DFT (r2SCAN) run on BaPtAgIn (R3m) finished: occupation n_5p per Ba atom = 6.0, band center ε_5p − E_F of occupied Ba states = -14.00 eV, occupation n_5d per Pt atom = 9.3, band center ε_5d − E_F of occupied Pt states = -2.88 eV, occupation n_4d per Ag atom = 9.8, band center ε_4d − E_F of occupied Ag states = -5.19 eV
DFT (r2SCAN) run on TiRu3Be8 (P3m1) finished: Ti-site V_zz = -1.58 ×10²¹ V/m², quadrupole asymmetry parameter for titanium = 0.00, magnitude of the Ti quadrupole coupling constant = 9.42 MHz, highest zero-field quadrupole resonance frequency of the Ti nuclei = 2.02 MHz
DFT (r2SCAN) run on CrPt5Sb (P4/mmm) finished: Cr 3d projected DOS at the Fermi level (states/eV per Cr atom) = 2.34, Pt 5d projected DOS at the Fermi level (states/eV per Pt atom) = 0.51, Sb 5s projected DOS at the Fermi level (states/eV per Sb atom) = 0.052, Sb 5p projected DOS at the Fermi level (states/eV per Sb atom) = 0.20
DFT (r2SCAN) run on Ta2Nb10RuAu3 (Pmmm) finished: ⟨V_Bader⟩(Ta) = 16.6 Å³, ⟨V_Bader⟩(Nb) = 15.8 Å³, ⟨V_Bader⟩(Ru) = 21.2 Å³, ⟨V_Bader⟩(Au) = 22.8 Å³
DFT (r2SCAN) run on half-Heusler ScNiBi finished: electron band mass = 0.73 m_e
DFT (r2SCAN) run on shannonite (Pb2O(CO3)) finished: effective mass of holes in the c direction = 3.5 m_e, hole eff. mass (a direction) = 3.8 m_e, hole effective mass along the b axis = 4.4 m_e
hybrid DFT (HSE06) run on Ba2BiRuO6 (Fm-3m) finished: theoretical VBM–CBM gap = 1.5 eV
DFT (r2SCAN) run on FeCo2GaN (P4/mmm) finished: worst-axis resistivity scaling figure of merit ρ_0 × λ = 20.0 ×10⁻¹⁶ Ω m²
r²SCAN+rVV10 run on Rb2Ni3Te4 (Fmmm) finished: ⟨V_Bader⟩(Rb) = 28.5 Å³, ⟨V_Bader⟩(Ni) = 16.8 Å³, ⟨V_Bader⟩(Te) = 37.2 Å³
hybrid DFT (HSE06) run on K3SiTe3 (C2/m) finished: theoretical E_g (direct) = 2.88 eV, theoretical electronic band gap E_g with SOC included = 2.54 eV, theoretical SOC-corrected minimum direct gap = 2.76 eV
r²SCAN+rVV10 run on K3Ba2US6 (C2/m) finished: U–S nearest-neighbor distance = 2.65 Å, Ba–S nearest-neighbor distance = 3.12 Å, K–S nearest-neighbor distance = 3.14 Å
DFT (r2SCAN) run on DyPtAl (Pnma) finished: elastic constant C44 = 68.9 GPa, elastic constant C55 = 21.2 GPa, elastic constant C66 = 38.3 GPa